When the hcp Ru(0001) / Zr-terminated P6/mmm Zr4Al3(10-10) junction (listed from the bottom up, matched at 14:3 surface cells, strained by up to 2.3%, close-packed rows parallel) is calculated with RPBE (remark: the same calculation in r2SCAN missed its lab check; an idealized interface; a lower structure may exist), the work of adhesion between the lower Ru and the upper Zr4Al3 is 3.93 J/m2.